Simulation summary

| compound | symmetry | theory | result |
|---|---|---|---|
| Bi2PtIr2Te4 | P-3m1 | r2SCAN+rVV10 | exfoliation energy 50.7 meV/Å²; exfoliation energy without the dispersion term 27.7 meV/Å² |
| Nb21Ti2S43 | #146 | r2SCAN+rVV10 | exfoliation energy 16.1 meV/Å² |
| Hf5Sc3YGe8Se24 | #8 | r2SCAN+D4 | exfoliation energy 34.9 meV/Å²; exfoliation energy without the dispersion term 23.4 meV/Å² |
| TlBiMn2O6 | R3 | r2SCAN+rVV10 | exfoliation energy 26.9 meV/Å²; exfoliation energy without the dispersion term 10.6 meV/Å² |
| CrRuCl6 | R3 | r2SCAN+U+rVV10 | exfoliation energy 13.6 meV/Å² |
| tin sesquioxide (Sn2O3) | #148 | optB86b-vdW | exfoliation energy 15.3 meV/Å² |
| PdTe4 | Pmna | r2SCAN+rVV10 | exfoliation energy 28.0 meV/Å²; exfoliation energy without the dispersion term 10.0 meV/Å² |
| Hf3Te2 | I4/mmm | r2SCAN+rVV10 | exfoliation energy 28.4 meV/Å²; exfoliation energy without the dispersion term 7.4 meV/Å² |
| Cr3Al4Zn2Te12 | #12 | r2SCAN+rVV10 | exfoliation energy 15.1 meV/Å² |
| TaS3 | P21/m | r2SCAN+rVV10 | exfoliation energy 27.5 meV/Å²; exfoliation energy without the dispersion term 6.9 meV/Å² |
| MnC2H3PO6·2H2O | P21/c | r2SCAN+U+rVV10 | exfoliation energy 51.0 meV/Å² |
| GaAgP2S6 | #61 | r2SCAN+rVV10 | exfoliation energy 16.7 meV/Å² |
| Co(H2PO2)Cl·H2O | #61 | r2SCAN+U+rVV10 | exfoliation energy 16.9 meV/Å² |
| Cr7Al8Se20 | #12 | r2SCAN+rVV10 | exfoliation energy 15.5 meV/Å² |
| UO2(SO4) | P21/c | r2SCAN+rVV10 | exfoliation energy 12.3 meV/Å²; exfoliation energy without the dispersion term 1.3 meV/Å² |
| HTeO3 | #33 | r2SCAN+D4 | exfoliation energy 37.8 meV/Å² |
| Hf17Te18 | #99 | r2SCAN+D3 | exfoliation energy 34.3 meV/Å²; exfoliation energy without the dispersion term 8.7 meV/Å² |
| SnSb2Te | R3m | r2SCAN+rVV10 | exfoliation energy 22.3 meV/Å²; exfoliation energy without the dispersion term 6.7 meV/Å² |
| Cu9Sr8BaKP9 | #160 | r2SCAN+rVV10 | exfoliation energy 35.6 meV/Å²; exfoliation energy without the dispersion term 28.7 meV/Å² |
| CuPSe2 | #14 | r2SCAN+rVV10 | exfoliation energy 17.9 meV/Å² |
| Ti20S21 | Pmm2 | r2SCAN+rVV10 | exfoliation energy 35.1 meV/Å²; exfoliation energy without the dispersion term 10.7 meV/Å² |
| Tl(IO3)(SeO4) | P-1 | r2SCAN+rVV10 | exfoliation energy 37.9 meV/Å²; exfoliation energy without the dispersion term 25.5 meV/Å² |
| Nb3Mo18Tc4S47 | P3 | r2SCAN+rVV10 | exfoliation energy 24.9 meV/Å² |
| Ni3Ta3Cs4As6 | #21 | r2SCAN+rVV10 | exfoliation energy 10.3 meV/Å² |